formula  space group  case  functional  remark  result
Au2CuSn4  C2/m  -  r²SCAN  -  electronic DOS in a window of about ±0.4 eV centered on the Fermi energy 0.366 states/eV per atom
Cu3Al(10-10) surface  P63/mmc  8.9 Å film  r²SCAN  -  electronic DOS in a window of about ±0.2 eV centered on the Fermi energy 0.287 states/eV per atom
MgSbSe2I(100) surface  C2/m  19.8 Å film  r²SCAN  -  valence band maximum below the vacuum level 5.64 eV
Pb7S5Se2  C2/m  Au_{Pb} defect (site 4 of 4), 1 in 21  r2SCAN+SOC  doubtful: it includes the strain energy of another functional's geometry  substitutional energy 1.87 eV
In3GaTeSe3  R3m  Sn substituting for Ga, 1 in 4  r2SCAN+D3(BJ)  doubtful: the moment doesn't fit the electron count, so bands are partly filled on this k-mesh  calculated occupied-unoccupied gap 0.000 eV
VMoNi12InGa  I4mm  -  PBEsol  -  atomic volume 11.4 Å³ per atom
In3GaSe2S2  Pm  As_{S} defect (site 1 of 4), 1 in 8  optPBE-vdW  doubtful: it includes the strain energy of another functional's geometry  substitutional energy 1.67 eV
LuSn2  -  (001)-oriented slab, about 8 Å thick, with Sc for the outermost Lu  HSE06  -  electronic DOS in a window of about ±0.2 eV centered on the Fermi energy 0.420 states/eV per atom
Nb6SnGeC2  Amm2  -  vdW-DF  -  electronic DOS in a window of about ±0.4 eV centered on the Fermi energy 0.517 states/eV per atom
PbZnTe2  P3m1  sheet, 1 layer  TASK  doubtful  valence band maximum below the vacuum level 5.77 eV
Hf4SeS3Te4  Cm  -  HSE06+D3(BJ)  doubtful: it includes the strain energy of another functional's geometry  enthalpy of formation -1.35 eV/atom
AgIBr2  C2/m  Zn_{Ag} defect, 1 in 8  r²SCAN  -  substitutional energy -0.39 eV
BaCaZn4O6  C2/m  -  PBEsol  -  enthalpy of formation -1.87 eV/atom
antifluorite dipotassium polonide  -  -  PBEsol  -  frequency of the lowest Γ-point optical mode (negative values denote imaginary frequencies) 88.02 cm^-1; average ε_∞ 3.961; polarization-averaged long-wavelength refractive index 1.990; linear birefringence (e-ray index minus o-ray index) 0.000
SrMnNiGe2(100) surface  I-4m2  6.2 Å film  HSE06  doubtful: it includes the strain energy of another functional's geometry  surface formation energy 1.11 J/m²
Nb2Sn  I4/mmm  neutral V_{Sn} defect, 27-atom cell, Nb-rich  r2SCAN+D3(BJ)-ATM+SOC  doubtful: it includes the strain energy of another functional's geometry  defect formation energy 3.23 eV
Cd4HgSe5(11-20) surface  R3m  6.5 Å film  r²SCAN  -  EA 4.17 eV
La5Ir2Zn5  C2/m  (100) surface, 5.7 Å film  r2SCAN+D3(BJ)-ATM  -  electron work function 2.63 eV
SrAuP  I41md  -  MACE-MPA-0 (machine-learned potential)  without LO-TO splitting  ω_max(Γ) 260 cm^-1
Cu2HfSSe2  C2/m  (001) surface, 13.3 Å film  HISS  -  valence band maximum below the vacuum level 5.26 eV
Sr2IrNiO6  I4/m  (100) surface, 5.5 Å film  PBEsol  -  electron work function 4.70 eV
calcium monoaluminate  P21/m  H_{O} defect (site 3 of 4), 12.5% H  GW (G₀W₀@HSE06)  -  calculated widest band gap in the vicinity of the Fermi level 5.291 eV
Sc4Ir2Si  R-3m  (11-20) surface, 11.3 Å film  r2SCAN+SOC  -  electronic DOS in a window of about ±0.2 eV centered on the Fermi energy 0.590 states/eV per atom
SrPb3Ba2B2N6  I4mm  -  vdW-DF3-opt1  -  enthalpy of formation -0.52 eV/atom